When orthorhombic zirconium disilicide (ZrSi2) [Cmcm, no. 63] (C49 structure, axes c < a < b, in tension along [001], other stresses relaxed) is calculated with DFT-r2SCAN, the smallest Christoffel matrix eigenvalue ρv² over all directions at 5% tensile strain is 68.0 GPa and the smallest Christoffel matrix eigenvalue ρv² over all directions at 7.5% tensile strain is 48.9 GPa.

We ran DFT-r2SCAN on cubic barium tin oxide (BaSnO3) [Pm-3m, no. 221] (cubic perovskite, uniaxial tensile stress along [111], all other stress components zero) (remark: past the first instability in r2SCAN) and found that its smallest Christoffel matrix eigenvalue ρv² over all directions at 12.5% tensile strain is 58.3 GPa, its smallest Christoffel matrix eigenvalue ρv² over all directions at 20% tensile strain is 36.8 GPa and its smallest Christoffel matrix eigenvalue ρv² over all directions at 30% tensile strain is 16.1 GPa.

We ran DFT-r2SCAN on cubic boron monophosphide (BP) [F-43m, no. 216] (shear plane (111), shear direction [1-10], remaining stresses zero) and found that its effective elastic constant of the slowest sound wave at shear strain γ = 28% is 16.6 GPa.

When cubic gallium(III) antimonide (GaSb) [F-43m, no. 216] (shear plane (111), shear direction [-1-12], remaining stresses zero) is calculated with DFT-r2SCAN, the effective elastic constant of the slowest sound wave at shear strain γ = 24.5% is 5.6 GPa.